Calculations on cleavage through a sheet of Rh on Al sites in the (111) plane of Al (Fm-3m) (3.63 Rh per nm² or 1 per 4 primitive cells of the plane, neutral cell, cut between atomic planes 2.30 Å apart) with r²SCAN (remark: not checked against measurements) yield a change in rigid work of separation per Rh atom relative to the pure crystal of 0.37 eV, a critical cleavage stress σc for rigid separation of 15.6 GPa and a relative change in peak traction with respect to the pure crystal of 14.8 %.
Calculations on the reaction Ru(EtCp)2 → C14H17Ru* + H* (by C-H scission; Ru(EtCp)2 = bis(ethylcyclopentadienyl)ruthenium) at a full inhibitor layer of butanethiol (bound by BuSH → C4H9* + S* + ½ H2; 2.7 per nm²), less one molecule per cell, on clean tungsten (110) surface (1.48 nm² supercell) with optB88-vdW//r2SCAN+rVV10 (remark: not checked against measurements; a spectator ligand has slipped on or left its metal; no path to this product was searched) yield a reaction energy with the products still adsorbed, referenced to the separated reactants of -1.86 eV.
Calculations on F⁻ formation from gas-phase ScF2⁻ by neutral loss of ScF with ωB97M-V//ωB97X-D3(BJ) (remark: not checked against measurements; spin-contaminated) yield a dissociation energy at 0 K of 4.16 eV.
With r²SCAN, we obtain for a Ga atom (neighbours O at 1.83, 1.89 and 1.95 Å; nearest metal Ga at 2.91 Å; 1.92 Å from the defect) with the most spin in its sphere at an O vacancy holding one H (charge 0; as H on metal; the missing O was bonded to 2 Ga; nearest metals Ga at 1.6 Å, Ga at 1.9 Å, Ga at 2.6 Å, In at 3.2 Å and Ga at 3.5 Å) in amorphous InGaO_x (In/Ga = 1/2) (remark: a learned potential made the glass; it may ionize in a larger cell; this form is never the stable one in HSE06) a s contribution to the local spin moment in the PAW sphere of 0.189 electrons, a l = 1 projected spin population in the atom's PAW augmentation sphere of 0.138 electrons and a spin-up minus spin-down d occupation in the atom's PAW sphere of 0.001 electrons.
With optB86b-vdW on r2SCAN geometries, we obtain for vacancy-assisted Ru migration in molybdenum phosphide (P-6m2) (replacing molybdenum, with a molybdenum-site vacancy as its partner) (remark: the same calculation in r2SCAN missed its lab check; a structure wasn't relaxed in its final electronic state; a saddle isn't fully relaxed) an extrinsic diffusion activation energy (fixed vacancy concentration) of 3.73 eV.
With CCSD(T)//ωB97X-D3(BJ), we obtain for gaseous In(allyl)Me2 (name: (allyl)dimethylindium) (remark: not checked against measurements) an IP_vert of 8.10 eV, an adiabatic ionisation energy of 7.15 eV, an EA_ad (rearranged anion structure) of 0.51 eV and a VDE of the anion after isomerisation of 1.16 eV.
With rev-vdW-DF2, we obtain for BC on the (321) surface of molybdenum a net Bader charge of the adsorbate of -1.38 e, a work function change upon adsorption at one adsorbate per 1.11 nm² of 0.19 eV and a highest adsorbate normal-mode frequency (harmonic approximation) of 1112 1/cm.
With rev-vdW-DF2, we obtain for SiF2I* on Si-terminated Mo3Si(110) (remark: this method missed its lab check) a reaction energy of formation from gaseous HF, SiH4, HI and H2 of -4.68 eV.
Calculations on a C atom (in C4H10AlO4; bonded to 2 O and 2 C) of the adsorbed product of the step O-AlMe(OiPr)* + O3 → O-AlMe(OCMe2-OOOH)* (earlier: AlMe2(OiPr) monomer binds at O-H and loses Me as CH4) on SiO2(101) (α-cristobalite, single SiOH: 4.9 nm⁻²) (coverage 0.61 × 10¹⁴ cm⁻²) with PBEsol ΔSCF on r2SCAN+rVV10 geometries (remark: its lab check passed, but had no case like this; the product may have lower forms) yield a C 1s core-level binding energy (CLBE, from the surface's pre-adsorption vacuum level, aligned to one measured peak) of 293.27 eV.
Calculations on CH3CH(CH3)O transfer from adsorbed AlH(CH3CH(CH3)O) to the Al-terminated Al3Ti(110) surface (leaving adsorbed AlH) with rev-vdW-DF2 (remark: the saddle has no imaginary mode on a rigid slab) yield a transition-state Al–O bond length for the bond being broken of 3.13 Å, a q_Bader(ads) at the TS of -1.38 e and a ZPE correction to the forward barrier of -0.04 eV.
Calculations on the gas-phase reaction YCp3(OH2) → YCp3 + H2O with CCSD(T)//PBE0-D3(BJ) (remark: not checked against measurements) yield a bond strength as the dissociation enthalpy at T = 298 K of 50.1 kJ/mol.
Calculations on Ti in place of one Rh atom 2.3 Å below the Al/Rh-terminated RhAl(110) surface with rev-vdW-DF2 (remark: this method missed its lab check on pure metals) yield a ΔE_sub (Ti from Ti(s), Rh to Rh(s)) of 1.42 eV and a solute segregation energy (zero at the corresponding site 4.3 Å deep, negative where this site is more stable) of -0.95 eV.